Calculated properties

Formula	Method	ΔE$_{v}$ (PbBrF relative to PbTe) [eV]	ΔE$_{c}$ (PbBrF relative to PbTe) [eV]
PbBrF (001) (P4/nmm)/PbTe (100) (Fm$\bar{3}$m) heterostructure	r²SCAN+rVV10 with HSE06 band edges	-3.13	-0.251